Calculated properties

| compound | space group | system | theory | remark | result |
|---|---|---|---|---|---|
| AlNbO4 | P2/c, monoclinic | - | HSE06, of the electrons alone, at long wavelengths | - | refractive index anisotropy (Δn) 0.161; optical index n 2.085 |
| Tm4B6O15 | C2/c, monoclinic | - | DD-r2SCANH | 4f levels left out | excess of the smallest direct bandgap over the fundamental bandgap at the DD-r2SCANH level 0.11 eV |
| TiNbB4 | P6/mmm, hexagonal | - | r²SCAN | - | crystal density 5.75 g cm⁻³; energy relative to competing phases -4 meV per atom; cohesive energy of the solid 6.91 eV/atom; Fermi-level density of states 0.23 per eV per atom |
| RuSn4 | Ccce | (131) surface | PBEsol | - | surface energy 0.8 J m-2 |
| Sc3AuN | Imma, orthorhombic | - | r²SCAN | - | bulk modulus K 129 GPa |
| Zn2Sn2Sb3As | C2 | - | r²SCAN | - | cell volume per atom 30 Å³/atom |
| BaSr2MgSi2O8 | P-3m1, trigonal | - | r2SCAN+rVV10 | - | computed band-gap energy 5.8 eV |
| AgZn2GaSe4 | I-42m, tetragonal | - | PBEsol, with HSE06's band energies | - | momentum relaxation time τ_m for holes 30 fs; c-axis hole mobility (tetragonal, trigonal or hexagonal crystal) 78 cm² V⁻¹ s⁻¹; hole mobility along the highest-mobility axis (full matrix elements) 78 cm² V⁻¹ s⁻¹; absolute value of the Seebeck coefficient S at p = 10¹⁸ cm⁻³ (p-type, same model) 460 μV K⁻¹; density of states effective mass m*_d of holes from HSE06 bands 0.83 mₑ; ab-plane electron mobility μ_e for tetragonal, trigonal or hexagonal symmetry 1000 cm² V⁻¹ s⁻¹ |
| LiGaTeS | Pna2_1, orthorhombic | temperature: 600, bands: hse06, carriers: electrons, doping: 19 | strained cells' levels (r2SCAN, without spin-orbit coupling) | - | CBM deformation potential E_def 1.4 eV |
| BeGeAsP | Cc, monoclinic | - | TASK | - | computed band-gap energy 1.2 eV |
| Ag2CdSiTeSe3 | Cm | - | r2SCANh | - | high-frequency dielectric constant 7.02; frequency of the lowest Γ-point optical mode 30 cm-1; ω_max(Γ) with LO–TO splitting 423 cm-1 |
| CoPd2 | Immm, orthorhombic | - | r²SCAN | - | maximum local moment m_max 2.28 Bohr magnetons; magnetization 0.77 T; magnitude of the spin polarisation of the Fermi-level density of states 59 %; magnetic energy difference ΔE = E_other − E_FM (lowest-energy other order) 70 meV per magnetic atom |